First-principles data

1. amorphous SiO2 surface with an OH density of 4.1 nm⁻², reaction O-H* + Hf(NMe2)4 → O-Hf(NMe2)3* + HNMe2 (Hf(NMe2)4 = tetrakis(dimethylamido)hafnium) at a full inhibitor layer of methanesulfonic acid (bound by MeSO3H + OH* → CH3SO3* + H2O; 3.4 per nm²), less one molecule per cell,, 10 Pa gas pressure, 1.45 nm² cell: transition-state theory on optB88-vdW//r2SCAN+rVV10 (remark: not checked against measurements; an unconfirmed saddle; one patch of a glass that a learned potential made; the slab has a lower form; with estimated vibrations) log₁₀ of the net reaction rate per surface site (s⁻¹) at 150 °C, side reactions ignored 4.1, log₁₀ of the net reaction rate per surface site (s⁻¹) at 250 °C, side reactions ignored 3.5, log₁₀ of the net reaction rate per surface site (s⁻¹) at 350 °C, side reactions ignored 2.2